Calculated properties

formula	symmetry	functional	result
Rb2CaBrClI2	Immm	HSE06	density 3.338 g/cm3; average nearest-neighbour interatomic distance 3.132 Å; length of lattice vector a 5.374 Å; unit-cell parameter b 5.696 Å; c 18.85 Å; avg. distance from Cl to its 2 NNs 2.687 Å
GaAlSrS4	#23	PET-OMat-S (machine-learned potential)	E_form -1.3 eV/atom